DFT results

According to rev-vdW-DF2, Cl adatom on free-standing monolayer GaSe (remark: not checked against measurements) has an E^f[D^0] with Cl2(g) as the reservoir of 0.14 eV. According to r²SCAN, a Si dangling bond (two O neighbors and one Si neighbor) near the interface between SiO2 and Si0.75Ge0.25(110) pseudomorphically strained to Si (1.4 Å into the amorphous SiO2 from interface 1, total charge 0, reaction: Si• + H2O → Si-OH + H) (remark: one path at one site in one model; the released atom ends up bonded, not free; an end point may not be fully relaxed; more than one step, with one saddle converged; the path dips below its start; only H's modes are counted; not checked against measurements) has a ZPE correction to the forward barrier (H) of -0.227 eV, a zero-point energy correction to the forward activation energy, with deuterium of -0.160 eV, a ZPE(transition state) − ZPE(final state) for hydrogen of -0.054 eV, a zero-point correction to the reverse barrier with deuterium of -0.038 eV, a change in reaction energy due to zero-point energy, for hydrogen of -0.172 eV and a ΔZPE of reaction for D of -0.122 eV.